We ran PBEsol on wurtzite boron nitride (4 GPa) and found that its lattice parameter a is 2.534 Å, its lattice constant c is 4.191 Å, its density ρ is 3.537 g/cm^3, its average nearest-neighbor distance ⟨dNN⟩ is 1.555 Å, its smallest first-neighbour distance of nitrogen is 1.555 Å and its longest center-to-vertex distance in the N coordination polyhedron is 1.569 Å. In experiments on BN (w-BN, P63mc) at ambient pressure, a = 2.55, c = 4.213 Å (298 K, X-ray structural analysis). In experiments on BN (wurtzite, P63mc) at ambient pressure, the density is 3.48 g/cm³ (300 K).
When Be₂CaSb₂ (P3̄m1, no. 164) is calculated with PBEsol (remark: doubtful: the gap is so narrow that the bands may be inverted), the electron effective mass m* is 0.33 m₀.
When Al₂LiRh (Fm3̄m, no. 225) is calculated with PET-OMAD-S (machine-learned potential), the arithmetic mean of the Voigt and Reuss shear moduli is 55.68 GPa, the VRH Young's modulus is 144.0 GPa, the elastic stiffness constant C11 is 147.9 GPa, the elastic stiffness constant C12 is 100.3 GPa, the elastic stiffness constant C44 is 97.15 GPa and the isotropic Poisson ratio (VRH) is 0.293.
We ran HSE03 on zincblende cadmium telluride (3 GPa) and found that its calculated smallest valence-to-conduction band gap at the same k-point is 1.486 eV. In the lab, CdTe (F-43m) at ambient pressure shows a band gap of 1.5 eV (bulk).